Calculated properties

r2SCAN with half a core hole gives an O atom (neighbours Ga at 1.84 Å (which has 4 O), Ga at 1.84 Å (4 O), Ga at 2.00 Å (5 O)) in amorphous Ga2O3 (defect-free, quenched sample 4, 1 eV broadening, energy scale calibrated to ZnO's measured peak) (remark: such values missed their lab check; a learned potential made the glass) an O K-edge XANES onset energy at σ = 0.25 Mb of 532.96 eV, an O K-edge XAS centroid (528–548 eV) of 539.44 eV, an O K-edge XAS peak position (1st of 3 peaks) of 535.0 eV, an energy position of oxygen K-edge XANES peak 2 of 3 of 536.9 eV and a hν at O K-edge XAS peak 3 of 3 of 539.6 eV.